Calculated properties

* CsSb(PO4)2 in P-3, Cs monovacancy, at the allowed chemical potentials that minimize its formation energy: r²SCAN with HSE06 band edges (remark: further charges may be stable) formation energy with the Fermi level at midgap 0.75 eV
* Mg3ZnTe4 in P-43m, (110) surface, ending in MgZnTe2 over Mg2Te2 and, on the other side, ending in Mg2Te2 over MgZnTe2: r²SCAN+rVV10 γ_avg 0.45 J/m², directionally averaged mean tensile surface stress f 0.2 N/m
* PtIn6Ge2O9 in Fm-3m, substitutional Cr on the Pt site: r²SCAN with HSE06 band edges number of unpaired electrons per defect of charge +1 5, number of unpaired electrons per defect of charge 0 4, number of unpaired electrons per defect of charge -1 3
* YHfRh2 in P4/mmm, (110) surface, ending in YHfRh2 over YHfRh2: r²SCAN workfunction 3.7 eV
* ZnSbN (001) in Cm, top layer Sb, then Zn, Zn, Sb and N: r²SCAN+rVV10 workfunction 4.7 eV
* Mg3N2 (10-11) in R-3c, top layer half a plane of Mg, then N, Mg and Mg, from the bulk band edges: HSE06 ionisation energy 4.9 eV
* CaFe3O5 (001) in Cmcm, top layer O, then Fe, from the bulk band edges: r²SCAN+U ionisation energy 5.5 eV
* Ca3Ge2P4 in P21/c, substitutional C on the P site, Wyckoff site 4e at 0.04, 0.69, 0.22, growth conditions giving the lowest defect formation energy: r²SCAN with HSE06 band edges (remark: further charges may be stable) charge-state +1 formation energy (E_F at the VB maximum) 2.89 eV, charge-state 0 formation energy (E_F at the VB maximum) 2.77 eV, charge-state -1 formation energy (E_F at the VB maximum) 2.92 eV